r²SCAN-D4//ωB97X-D3(BJ) predicts that the product complex of the gas-phase reaction WCl5 + Si(NH2)3 → WCl4 + SiCl(NH2)3 (triplet; second reactant: a molecular model of a K centre, which is a threefold Si with an unpaired electron; surface modeled: silicon nitride) (remark: not checked against measurements; strong spin-orbit coupling is left out) has an enthalpy at 298 K relative to the separated reactants of -314.4 kJ/mol.
r²SCAN-D4//ωB97X-D3(BJ) gives the product complex of the gas-phase ligand exchange Ir(MeCp)(chd) + Al(CH3)3 → Ir(CH3)(chd) + Al(MeCp)(CH3)2 (singlet; chd: 1,3-cyclohexadiene) (remark: not checked against measurements) an enthalpy at 298 K relative to the separated reactants of 2.1 kJ/mol.
r²SCAN-D4//ωB97X-D3(BJ) predicts that the reactant complex of the gas-phase ligand exchange NiCp2 + Al(CH3)3 → Ni(CH3)Cp + Al(CH3)2Cp (triplet multiplicity) (remark: not checked against measurements) has an enthalpy at 298 K relative to the separated reactants of -15.9 kJ/mol.
ωB97M-V//ωB97X-D3(BJ) gives the association complex formed by WOF4 and Al(CH3)3 in the gas phase before they exchange ligands to yield WO(CH3)F3 and Al(CH3)2F (S = 0) (remark: not checked against measurements) an enthalpy at 298 K relative to the separated reactants of -22.9 kJ/mol.
PBE0-D3(BJ)//ωB97X-D3(BJ) gives the reactant complex of the gas-phase addition MoO2Cl2 + H2O → MoO(OH)2Cl2 (singlet) (remark: not checked against measurements) an enthalpy at 298 K relative to the separated reactants of -30.9 kJ/mol.
PW6B95-D3(BJ)//ωB97X-D3(BJ) predicts that the product complex of the gas-phase ligand exchange Ni(CH2CHCH2)2 + Si2H6 → NiH(CH2CHCH2) + CH2CHCH2SiH2SiH3 (singlet) (remark: not checked against measurements) has an enthalpy at 298 K relative to the separated reactants of -13.5 kJ/mol.
ωB97M-V//ωB97X-D3(BJ) gives the association complex formed by Rh(CH2CHCH2)(CO)2 and BH3 in the gas phase before they exchange ligands to yield RhH(CO)2 and BH2CH2CHCH2 (S = 0) (remark: not checked against measurements) an enthalpy at 298 K relative to the separated reactants of -46.1 kJ/mol.
PW6B95-D3(BJ)//ωB97X-D3(BJ) gives the product complex for the gas-phase ligand-exchange reaction MoBr4 + AlH3 → MoHBr3 + AlH2Br (triplet multiplicity) (remark: not checked against measurements) an enthalpy at 298 K relative to the separated reactants of -152.7 kJ/mol.
r²SCAN-D4//ωB97X-D3(BJ) gives an intermediate of the gas-phase ligand exchange Ru(EtCp)2 + Al(CH3)3 → Ru(EtCp)(CH3) + Al(EtCp)(CH3)2 (singlet, with both the old and the new bonds) (remark: not checked against measurements) an enthalpy at 298 K relative to the separated reactants of 109.3 kJ/mol.
r²SCAN-D4//ωB97X-D3(BJ) gives the reactant complex of the gas-phase oxidative addition Rh(Me-amd)(CO)2 + HCl → RhH(Me-amd)Cl(CO)2 (singlet; Me-amd: N,N'-dimethylacetamidinate) (remark: not checked against measurements) an enthalpy at 298 K relative to the separated reactants of -36.7 kJ/mol.
ωB97M-V//ωB97X-D3(BJ) predicts that the pre-reaction complex of the gas-phase reaction Si(CH3)3(OCH3) + Si(OH)(OSiH3)3 → Si(OH)(CH3)3 + Si(OCH3)(OSiH3)3 (singlet; second reactant: a molecular model of a lone silanol; surface modeled: silica) (remark: not checked against measurements) has an enthalpy at 298 K relative to the separated reactants of -41.8 kJ/mol.
ωB97M-V//ωB97X-D3(BJ) gives the MoO2Br···SiBr(OSiH3)3 product complex formed from MoO2Br2 and Si(OSiH3)3 in the gas phase (doublet; second reactant: a molecular model of an E′ centre, which is a threefold Si with an unpaired electron; surface modeled: silica) (remark: not checked against measurements) an enthalpy at 298 K relative to the separated reactants of -211.4 kJ/mol.
r²SCAN-D4//ωB97X-D3(BJ) gives the HfCl4···SiF2 reactant complex on the gas-phase insertion pathway to Hf(SiClF2)Cl3 (S = 0) (remark: not checked against measurements) an enthalpy at 298 K relative to the separated reactants of -40.9 kJ/mol.
PW6B95-D3(BJ)//ωB97X-D3(BJ) predicts that an intermediate structure in the gas-phase conversion of RhCl(PF3) and SiH4 into RhH(SiH3)Cl(PF3) by oxidative addition (S = 1, with both the original and the newly formed bonds) (remark: not checked against measurements) has an enthalpy at 298 K relative to the separated reactants of -62.6 kJ/mol.
PW6B95-D3(BJ)//ωB97X-D3(BJ) gives an intermediate in the gas-phase ligand-exchange reaction Al(CH3)2Cl + AlI3 → Al(CH3)2I + AlClI2 (S = 0, new bonds formed and old bonds not yet broken) (remark: not checked against measurements) an enthalpy at 298 K relative to the separated reactants of -123.7 kJ/mol.
PW6B95-D3(BJ)//ωB97X-D3(BJ) predicts that the product complex for the gas-phase abstraction reaction TaBr5 + SiCl3 → TaBr4 + SiBrCl3 (2S+1 = 2) (remark: not checked against measurements; strong spin-orbit coupling is left out) has an enthalpy at 298 K relative to the separated reactants of -96.0 kJ/mol.